Simulation summary

Pb2SnHg3As3Sb3 [Cm] was studied in HSE06, where its calculated energy band gap equals 0.00 eV. Within HSE06, Gd3MgO [R-3m] is found to have a calculated energy band gap of 0.00 eV. Zn4CdSe3Te2 [Cm] (under biaxial strain of -0.8% in the (001) plane) was studied in HSE06, where its calculated energy band gap equals 1.62 eV. AlGa2In3P6 [Pm] was studied in GW (G0W0 from PBEsol), where its calculated energy band gap equals 1.75 eV. Within GW (G0W0 from HSE06), SnSrNa2Se4 [I-42m] is found to have a calculated energy band gap of 3.51 eV. Within HSE06, Bi4Sc2Ba3 [C2/m] (under biaxial strain of -1.5% in the (100) plane) is found to have a calculated energy band gap of 0.75 eV. chalcopyrite-type zinc tin antimonide was studied in HSEsol+SOC, where its calculated energy band gap equals 0.35 eV. Measurements on it find a band gap of 0.4 eV (chalcopyrite). Cu2SiSe3 [Cm] was studied in r2SCAN, where its calculated energy band gap equals 0.00 eV. Within HSE06+D3, Bi3SbSeTe5 [R3m] (under biaxial strain of +3% in the (0001) plane) is found to have a calculated energy band gap of 0.57 eV. SnAg2SbSe4 [P2/m] (under biaxial strain of -3.6% in the (001) plane) was studied in HSE06, where its calculated energy band gap equals 0.00 eV. Ne [Im-3m] was studied in rMS-RPBEl, where its calculated energy band gap equals 13.15 eV. In the lab, Ne (solid, Fm-3m) shows a band gap of 21.4 eV (single crystal). V2WS2Se4 [P3m1] (FM spin arrangement) was studied in r2SCAN+D3(BJ) (remark: doubtful: the gap is so narrow that the bands may be crossed or inverted), where its calculated energy band gap equals 0.12 eV. Within HSE06, hafnium germanate [Cmmm] (under biaxial strain of -3.6% in the (100) plane) is found to have a calculated energy band gap of 3.56 eV. Ga2Ir4Sr4SiGe [I4mm] (-1.2% axial strain in the [100] direction) was studied in TM, where its calculated energy band gap equals 0.00 eV. Within GW (G0W0 from r2SCAN), Ag2SrTe2 [P-3m1] is found to have a calculated energy band gap of 1.80 eV. Within HSE06, InTi2BaO6 [Cm] (constrained to the BaTi2AlO6 lattice) is found to have a calculated energy band gap of 1.47 eV.